| Compound | Space group | System | Theory | Remark | Result |
|---|---|---|---|---|---|
| rutile GeO2 | P42/mnm | Al on Ge's site next to Al on Ge's site, charge 0, spin 1, about Cs symmetry, nucleus: O with 1 Ge at 1.97 Å and 2 Al at 1.98 to 2.02 Å, with the most spin | PBEsol on HSE06 geometries | not a gapped ground state in this method | ¹⁷O isotropic hyperfine coupling constant -10.3 MHz; anisotropic ¹⁷O hyperfine coupling constant b (A∥ = a + 2b) -38.0 MHz; ¹⁷O NQCC -4.94 MHz; site spin magnetisation (Voronoi-cell integration) 0.510 electrons |
| ordered Hf0.5Zr0.5O2 | Pc | Y replacing Hf adjacent to Al replacing Hf (Y_Hf–Al_Hf), polar orthorhombic phase, Hf and Zr in alternate (001) planes, charge -1, spin 1/2, about C1 symmetry, nucleus: O with 1 Al at 1.90 Å, 1 Zr at 2.33 Å and 1 Y at 2.56 Å, with the most spin | PBEsol on HSE06 geometries | this charge is never the stable one | ¹⁷O isotropic hyperfine coupling constant -30.0 MHz; anisotropic ¹⁷O hyperfine coupling constant b (A∥ = a + 2b) -86.7 MHz; ¹⁷O NQCC -8.57 MHz; site spin magnetisation (Voronoi-cell integration) 0.578 electrons |
| alpha-Al2O3 | R-3c | Si replacing Al adjacent to C replacing Al (Si_Al–C_Al), charge -1, spin 1/2, about C1 symmetry, nucleus: O with 3 Al at 1.76 to 1.84 Å, 2.29 Å from the atom with the most spin | HSE | - | ¹⁷O isotropic hyperfine coupling constant -73.7 MHz; anisotropic ¹⁷O hyperfine coupling constant b (A∥ = a + 2b) -16.1 MHz; ¹⁷O NQCC 3.05 MHz; asymmetry parameter of the electric-field-gradient (EFG) tensor 0.58; site spin magnetisation (Voronoi-cell integration) 0.093 electrons; s-orbital spin population in the atom's PAW sphere 0.009 electrons |
| baddeleyite-type HfO2 | - | Ti replacing Hf adjacent to N replacing O (Ti_Hf–N_O), charge +2, spin 1/2, on the O site with 3 Hf at a mean 2.08 Å, about C1 symmetry, nucleus: O with 1 Ti at 1.93 Å and 2 Hf at 2.13 to 2.20 Å, 2.46 Å from the atom with the most spin | r²SCAN on HSE06 geometries | in a test radical the isotropic part was over 25% off the all-electron value | ¹⁷O isotropic hyperfine coupling constant -15.5 MHz; anisotropic ¹⁷O hyperfine coupling constant b (A∥ = a + 2b) -10.2 MHz |
| cubic Y2O3 | Ia-3 | native O interstitial adjacent to Ge replacing Y (O_i–Ge_Y), charge 0, spin 1/2, on the Y site with 6 O at a mean 2.28 Å, about C1 symmetry, nucleus: O with 3 Y at 2.17 to 2.44 Å and 1 O at 2.19 Å, part of the defect and with the most spin | DD-PBE0 on HSE06 geometries | this charge is never the stable one | ¹⁷O isotropic hyperfine coupling constant -47.8 MHz; anisotropic ¹⁷O hyperfine coupling constant b (A∥ = a + 2b) -122 MHz; ¹⁷O NQCC -12.8 MHz; site spin magnetisation (Voronoi-cell integration) 0.778 electrons |
| low quartz (SiO2) | - | Re replacing Si (Re_Si), charge +1, spin 1, about C2 symmetry, nucleus: O with 1 Si at 1.66 Å and 1 Re at 1.83 Å, 1.83 Å from the atom with the most spin, mean of 2 alike | HSE | - | ¹⁷O isotropic hyperfine coupling constant -6.22 MHz; anisotropic ¹⁷O hyperfine coupling constant b (A∥ = a + 2b) 7.39 MHz; ¹⁷O NQCC -5.49 MHz; asymmetry parameter of the electric-field-gradient (EFG) tensor 0.17; site spin magnetisation (Voronoi-cell integration) 0.163 electrons; s-orbital spin population in the atom's PAW sphere 0.002 electrons |
| cubic MgO | Fm-3m | Co replacing Mg (Co_Mg), charge +2, spin 1/2, about D3d symmetry, nucleus: O with 6 Mg at 2.09 to 2.12 Å, 3.62 Å from the atom with the most spin, mean of 6 alike | PBEsol on HSE06 geometries | a mean over unlike nuclei or directions; another electronic state than HSE06's | ¹⁷O isotropic hyperfine coupling constant -0.86 MHz; anisotropic ¹⁷O hyperfine coupling constant b (A∥ = a + 2b) -1.19 MHz; ¹⁷O NQCC -0.13 MHz; site spin magnetisation (Voronoi-cell integration) 0.008 electrons |
| rutile SnO2 | P4_2/mnm | Zn replacing Sn adjacent to Sb replacing Sn (Zn_Sn–Sb_Sn), charge 0, spin 1/2, about Cs symmetry, nucleus: O with 2 Sn at 2.13 to 2.16 Å and 1 Zn at 2.27 Å, with the most spin | DD-PBE0 on HSE06 geometries | - | ¹⁷O isotropic hyperfine coupling constant -50.9 MHz; anisotropic ¹⁷O hyperfine coupling constant b (A∥ = a + 2b) -133 MHz; ¹⁷O NQCC -14.0 MHz; site spin magnetisation (Voronoi-cell integration) 0.918 electrons |